{"formula": "aminated monoclinic HfO2(001), with 3.8 bridging NH2 and 3.8 bridging OH per nm²", "case": "Si atom (bonded to 4 F, and to O of the surface) of intact adsorbed SiF4, coverage 0.95 per nm²", "xc": "r2SCAN+rVV10", "remark": "the surface is metastable, as it has a lower form", "min. Si-F bond distance [Å]": 1.59, "largest bonded Si–F distance [Å]": 1.81, "Si–O bond length to the surface [Å]": 1.71, "vertical offset Δz from the highest non-H atom of the pre-adsorption surface [Å]": 1.3}